Computed values

DFT-PBEsol run on VTaIn2O8 (Amm2, No. 38), +2.4% uniaxial deformation along [010] finished: longest distance from Ta to its first shell of neighbours = 1.906 Å, mean transverse strain = -1.154 %
DFT-PBEsol run on MoK3F6 (Fm-3m, No. 225), 10 GPa (remark: doubtful) finished: largest spin moment on one atom = 1.535 μB
WC run on Fe6Nb7 (R-3m, No. 166) finished: net moment = 0.44 μB/atom
DFT-PBEsol run on TiHfS2Se2, sheet finished: ionization energy = 6.32 eV